crystal  space group  system  theory  remark  result  observed
ZnAgMg₆  No. 139  -  DFT-PBEsol  -  DOS within ~0.2 eV of E_F 0.370 states/eV per atom; Hill-averaged shear modulus G_H 15.91 GPa; Hill Young's modulus E_H 42.69 GPa; elastic tensor component C11 86.51 GPa; elastic tensor component C12 12.04 GPa; elastic tensor component C13 43.05 GPa  -
Ti2InC  P63/mmc  -  DFT-HSE06  -  DOS within ~0.2 eV of E_F 0.220 states/eV per atom  -
PdBaGe₃  No. 107  pressure: 0.5 GPa  DFT-HSE06  -  DOS within ~0.2 eV of E_F 0.318 states/eV per atom  -
GaPdV₂  No. 123  -  PBEsol+SOC  -  DOS within ~0.2 eV of E_F 0.957 states/eV per atom; Fermi-surface average of v_F 3.229 10⁵ m/s  -
Nb₃Ti₂N₅  No. 187  -  LDA (VWN)  -  DOS within ~0.2 eV of E_F 0.512 states/eV per atom; highest spin magnetic moment among all atomic sites 0.000 μB  -
MoZrGe₂Si₂  No. 12  -  AM05  -  DOS within ~0.2 eV of E_F 0.315 states/eV per atom  -
AlTi₇N₂  No. 225  -  DFT-HSE06  -  DOS within ~0.2 eV of E_F 0.861 states/eV per atom  -
WC-type MoC  -  (0001)-plane biaxial strain: -1%  AM05  -  DOS within ~0.2 eV of E_F 0.206 states/eV per atom; Fermi-surface average of v_F 5.754 10⁵ m/s; energy difference ΔE with respect to the unstrained lattice 5.479 meV atom⁻¹; mean in-plane stress (negative in compression) -8.418 GPa  -
L10 FeNi  -  under uniaxial strain of -3% in the [100] direction  DFT-PBEsol  -  DOS within ~0.2 eV of E_F 0.644 states/eV per atom; Fermi-surface average of v_F 4.469 10⁵ m/s; near-E_F spin polarization -20.97 %; highest spin magnetic moment among all atomic sites 2.495 μB; applied uniaxial stress (σ > 0 for tension) -9.925 GPa  unstrained Fe0.5Ni0.5 (alloy, Fm-3m): ordered moment = 2.6 μB (for Fe, neutron diffraction and magnetometry)
Ti4SeS  P-6m2  -  DFT (LDA)  doubtful: the average over energy may be far from the value at the Fermi level itself, and can even change the other way  DOS within ~0.2 eV of E_F 0.668 states/eV per atom  -
rock-salt ZrC  No. 225  under uniaxial strain of +2% in the [111] direction  rSCAN  -  DOS within ~0.2 eV of E_F 0.136 states/eV per atom; energy difference ΔE with respect to the unstrained lattice 6.492 meV atom⁻¹; applied uniaxial stress (σ > 0 for tension) 8.050 GPa  -
CoMo₄P  No. 97  with the lattice vectors of Ta₄CoP  DFT-r2SCAN  -  DOS within ~0.2 eV of E_F 1.071 states/eV per atom; orientationally averaged unscreened plasma frequency 2.191 eV; ab-plane unscreened plasma frequency 2.122 eV; free-carrier plasma energy in the c direction 2.324 eV; orientationally averaged ρλ figure of merit 18.88 10⁻¹⁶ Ω m²; (ρλ)_ab 19.71 10⁻¹⁶ Ω m²  -
ZnNiLaSi  No. 160  -  HSE12+SOC  -  DOS within ~0.2 eV of E_F 0.414 states/eV per atom; Fermi-surface average of v_F 5.536 10⁵ m/s  -
Ti3WZn2  P4/mmm  -  DFT-r2SCAN  -  DOS within ~0.2 eV of E_F 0.749 states/eV per atom; orientationally averaged unscreened plasma frequency 3.445 eV; ab-plane unscreened plasma frequency 3.967 eV; free-carrier plasma energy in the c direction 2.036 eV; orientationally averaged ρλ figure of merit 14.02 10⁻¹⁶ Ω m²; (ρλ)_ab 10.70 10⁻¹⁶ Ω m²  -
MoSn2  I4/mcm  -  OFR2  -  DOS within ~0.2 eV of E_F 0.453 states/eV per atom  -
ZnV₃  No. 65  -  DFT (LDA)  -  DOS within ~0.2 eV of E_F 0.962 states/eV per atom; Fermi-surface average of v_F 3.290 10⁵ m/s  -
ZrHfCa₂P₄  No. 10  -  LAK  -  DOS within ~0.2 eV of E_F 0.075 states/eV per atom  -
NiTeSe  No. 31  with the lattice vectors of PdTeSe  DFT (LDA)  -  DOS within ~0.2 eV of E_F 0.585 states/eV per atom  -
AgCd₃Ba₂  No. 166  -  TPSS  -  DOS within ~0.2 eV of E_F 0.883 states/eV per atom  -
Ba₂N₂F  No. 15  (001)-plane biaxial strain: +2%  DFT-PBEsol  -  DOS within ~0.2 eV of E_F 0.403 states/eV per atom; energy difference ΔE with respect to the unstrained lattice 2.811 meV atom⁻¹; mean in-plane stress (negative in compression) 0.909 GPa  -
PtCaSi  No. 129  -  DFT-r2SCAN  -  DOS within ~0.2 eV of E_F 0.522 states/eV per atom; orientationally averaged unscreened plasma frequency 4.532 eV; ab-plane unscreened plasma frequency 5.205 eV; free-carrier plasma energy in the c direction 2.729 eV; orientationally averaged ρλ figure of merit 13.72 10⁻¹⁶ Ω m²; (ρλ)_ab 10.35 10⁻¹⁶ Ω m²  -
L10 PtV  -  -  DFT-HSE06  -  DOS within ~0.2 eV of E_F 0.418 states/eV per atom; Fermi-surface average of v_F 7.054 10⁵ m/s  -
TaNiP₂  No. 194  -  DFT-HSE06  -  DOS within ~0.2 eV of E_F 0.291 states/eV per atom  -
Co₄IrSc  No. 216  -  DFT-HSE06  -  DOS within ~0.2 eV of E_F 0.474 states/eV per atom; near-E_F spin polarization -42.75 %; highest spin magnetic moment among all atomic sites 2.121 μB  -